Formula  Space group  System  Functional  Remark  Surface energy γ [J/m2]
Sn₂CuAu(112̄0) slab  No. 164  6.5 Å thick  DFT (PBE)  -  0.71
TaTiGe₂Si₂(100) slab  No. 5  8.6 Å thick  PET-OMAD-S (machine-learned potential)  -  1.82
NaBiSSe  R3m  (11-20) surface, 6.1 Å film  AM05  -  0.64
Nb2S5  C2  (100) surface, 7.8 Å film  DFT (PBE)  -  0.01
rutile VO₂(100) slab  No. 136  9.1 Å thick  DFT (r2SCAN)  doubtful: it includes the strain energy of another functional's geometry  0.74
β-RuP₄(001) slab  -  11.6 Å thick  DFT-LDA  -  1.87
trigonal Te(0001) slab  No. 152  14.0 Å thick  PET-MAD-S 1.6 (machine-learned potential)  -  0.50
CuBaSbF(100) slab  No. 129  9.0 Å thick  DFT (PBE)  -  0.45